First-principles data

| crystal | space group | case | method | remark | substitution energy E_sub [eV] |
|---|---|---|---|---|---|
| chalcopyrite CdGeAs2 | - | Al replacing Ge, 1 in 10 | rev-vdW-DF2 | - | -0.48 |
| Ga4Al3As4Sb3 | #1 | C replacing As (site 3 of 4), 1 in 8 | PBEsol+D3 | doubtful: it includes the strain energy of another functional's geometry | 2.37 |
| MgPt7Ge2Bi2 | #69 | Al replacing Ge, 1 in 4 | DFT-r2SCAN | - | -0.22 |
| Mg2LaZn3 | #191 | Hg replacing Zn, 1 in 18 | DFT (LDA) | doubtful: it includes the strain energy of another functional's geometry | -0.50 |
| Ca3V2O8 | #12 | Ir replacing Ca (site 1 of 2), 1 in 12 | r2SCAN+rVV10 | doubtful: it includes the strain energy of another functional's geometry | 8.90 |
| NiAs-type PtSn | P63/mmc | Zn substituting for Sn, 1 in 24 | DFT (LDA) | doubtful: it includes the strain energy of another functional's geometry | 0.73 |
| Mo3VSeTe7 | #156 | Bi replacing Te (site 6 of 7), 1 in 21 | DFT-r2SCAN | doubtful: it includes the strain energy of another functional's geometry | 1.24 |
| xifengite (Fe5Si3) | - | Ni replacing Si, 1 in 12 | MACE-MPA-0 (machine-learned potential) | - | 1.73 |
| Fe13Ge3 | #221 | W replacing Fe (site 2 of 4), 1 in 26 | MACE-MPA-0 (machine-learned potential) | - | 0.16 |
| CaCu2P2 | #139 | As replacing P, 1 in 18 | DFT (LDA) | doubtful: it includes the strain energy of another functional's geometry | 0.25 |
| Y2ScNiCu2Al3 | #38 | Au replacing Cu, 1 in 8 | PET-OMAD-S (machine-learned potential) | doubtful: it relaxed to a cell whose proportions differ from the given one's by over 8% | -1.13 |
| Pt3Bi2Se2 | #199 | Sn replacing Pt, 1 in 12 | TM | doubtful: it includes the strain energy of another functional's geometry | 1.18 |
| alpha2-Ti3Al | - | As replacing Ti, 1 in 18 | BEEF-vdW | - | -0.49 |
| A15 Nb3In | - | Hg replacing In, 1 in 8 | DFT (LDA) | - | 0.23 |
| Cs2MgCdP2 | #115 | In replacing Cd, 1 in 8 | DFT-PBEsol | - | 0.55 |
| JBW zeolite SiO2 | - | F replacing O (site 2 of 4), 1 in 24 | DFT-HSE06 | doubtful: the cell's symmetry or starting geometry may have kept it from a lower structure | 3.62 |
| Sc2Zr3C4 | C2/m | Hf substituting for Zr (6-fold site), 1 in 9 | DFT-PBEsol | - | -0.13 |
| ZnAlSiN3 | #1 | B replacing Al, 1 in 6 | DFT-r2SCAN | - | 2.29 |
| Ba2GeP2 | #14 | In replacing Ge, 1 in 8 | DFT-HSE06 | - | 0.62 |
| Ba8Sr6Ir | #148 | Rb replacing Ba (12-fold site), 1 in 16 | OFR2 | doubtful: it includes the strain energy of another functional's geometry | 0.32 |
| Ca2SnO4 | #74 | Pb replacing Sn, 1 in 4 | r2SCAN+rVV10 | - | 2.58 |
| WAl5 | #182 | Hf replacing W, 1 in 6 | AM05 | doubtful: it includes the strain energy of another functional's geometry | 0.01 |
| BaTiBi3 | #194 | Rb replacing Ba, 1 in 6 | DFT-r2SCAN | - | 1.54 |
| Ni4AgCu4Sn3 | #8 | Al replacing Sn (next to 2 Ag, 6 Cu and 4 Ni), 1 in 9 | optPBE-vdW | - | -0.91 |